DFT results

formula	system	method	remark	result
gas-phase ion-pair formation e⁻ + BMe(OEt) → B(OEt)⁺ + CH3⁻ + e⁻	-	r2SCAN-D4//ωB97X-D3(BJ)	not checked against measurements	thermochemical threshold at 0 K 11.13 eV
cubic GaP	phosphorus on the gallium site, charge +2, atom: P with 4 P at 2.24 Å, part of the defect	r2SCAN meta-GGA	-	ground-state Bader charge of P 0.03 e; P Bader charge variation ΔQ with respect to the perfect lattice 0.83 e
orthorhombic RhSi	structure optimized with r2SCAN, axes chosen so that c > a > b	DFT (PBEsol)	-	G/A (ballistic) across (111) 0.325 ×10¹⁵ S/m²
a free-standing (001) film of 6 cation layers cut from polar orthorhombic (Pca21) Hf0.5Zr0.5O2	polar axis c, Hf and Zr in alternate planes, with 4 H2O taken up on each face per 26 Å² cell, faces named by its polarization as cut	r2SCAN+rVV10	this method missed its lab check; the film left that phase as it relaxed, and what it became depends on the search; rough, as the bare film leaves this phase	average adsorption energy E_ads per H2O molecule, referenced to the clean slab (negative if favourable) -1.210 eV
TiN (100), bare	bis(cyclopentadienyl)ruthenium adsorbed on a full inhibitor layer of butylphosphonic acid (bound by BuPO3H2 → PC4H10O3* + ½ H2; 5.6 per nm²), 1.78 nm² periodic slab model	rev-vdW-DF2//r2SCAN+rVV10	not checked against measurements; its electronic state is in doubt	energy of molecular adsorption, with negative values meaning bound -0.38 eV
body-centered cubic Sr	r2SCAN-relaxed structure	LAK + Boltzmann transport with a constant mean free path	the same calculation in r2SCAN missed its lab check	ordinary RH (295 K, B → 0) -0.230 ×10⁻¹⁰ m³/C
amorphous SiO2 with 4.1×10¹⁴ OH/cm²	reaction O-H* + Ru(C6H6)(chd) → O-Ru(C6H6)(chd·H)* (Ru(C6H6)(chd) = (benzene)(1,3-cyclohexadiene)ruthenium) at a full inhibitor layer of (dimethylamino)trimethylsilane (bound by SiMe3(NMe2) + H* → SiC3H9* + C2H7N; 2.8 per nm²), 1.45 nm² slab cell, gas phase at 10 Pa	transition-state theory on ωB97M-V//r2SCAN+rVV10	not checked against measurements; a spectator ligand has slipped on or left its metal; one patch of a glass that a learned potential made; the product can fall back, so it assumes a further step that takes 1 s; the slab has a lower form; with estimated vibrations	log₁₀ of the net reaction rate per surface site (s⁻¹) at 150 °C, side reactions ignored -41.8; log₁₀ of the net reaction rate per surface site (s⁻¹) at 250 °C, side reactions ignored -36.8; log₁₀ of the net reaction rate per surface site (s⁻¹) at 350 °C, side reactions ignored -33.3
w-Al0.67Sc0.33N:Ga with Ga at 50% of cation sites	cell and ions relaxed to zero stress, single Ga24Sc16Al8N48 SQS cell	r2SCAN+rVV10	-	effective coordination of Ga atoms 4.0; mean bond length at Ga sites 1.960 Å; effective coordination of Al atoms 4.0; mean bond length at Al sites 1.903 Å; effective coordination of Sc atoms 4.0; mean bond length at Sc sites 2.076 Å
model native oxide of Mo: a-MoO3, 4.1 OH nm⁻²	reaction [C6H6N]* + Hf(NMe2)4 → NMe2* + [C6H6N]Hf(NMe2)3 (Hf(NMe2)4 = tetrakis(dimethylamido)hafnium) at a full inhibitor layer of aniline (bound by aniline + OH* → C6H6N* + H2O; 2.7 per nm²), 1.46 nm² slab cell, gas phase at 10 Pa	transition-state theory on optB88-vdW//r2SCAN+rVV10	not checked against measurements; a structure isn't fully relaxed; an inhibitor lifts off the surface, over an unknown barrier; from a constrained structure, not a true saddle; its electronic state is in doubt; one patch of a glass that a learned potential made; with estimated vibrations	log10 of the first-order rate constant for reaction of the adsorbed species, in s⁻¹, at 250 °C 4.3
Ta at an Mo site in a-MoN	sample mean, one value per site	RPBE on r2SCAN geometries	not checked against measurements; a learned potential made the glass; only 2 sites gave a value; sites were chosen for an easy hop of the host's atom	dopant–vacancy pair binding energy, adjacent Mo vacancy, positive if attractive 0.22 eV; Q − Q_self for the vacancy hop, with Mo as the self-diffusing atom (barrier difference less binding) -0.51 eV
the reaction SiHCH3* → SiCH3* + H* on Mo(110)	-	RPBE//rev-vdW-DF2	not checked against measurements	reaction energy with each species adsorbed separately -0.37 eV
clean (0001) surface of ruthenium	reaction Hf(NMe2)4 → Hf(NMe2)4* (between the inhibitors; Hf(NMe2)4 = tetrakis(dimethylamido)hafnium) at a full inhibitor layer of 1,2,4-triazole (bound by triazole → C2H3N3*; 3.8 per nm²), less one molecule per cell,, 1.57 nm² slab cell, gas phase at 10 Pa	transition-state theory on rev-vdW-DF2//r2SCAN+rVV10	not checked against measurements; from a constrained structure, not a true saddle; the inhibitors move aside, over an unknown barrier; the product can fall back, so it assumes a further step that takes 1 s; the top may be a constrained point on the way into the layer; with estimated vibrations	log₁₀ of the net reaction rate per surface site (s⁻¹) at 150 °C, side reactions ignored -2.5; log₁₀ of the net reaction rate per surface site (s⁻¹) at 250 °C, side reactions ignored -5.8; log₁₀ of the net reaction rate per surface site (s⁻¹) at 350 °C, side reactions ignored -8.1